Simulation summary

According to HSE06, of the electrons alone, at long wavelengths, Sr2MoO5 (P1) has a birefringence of 0.061 and a refractive index of 1.786.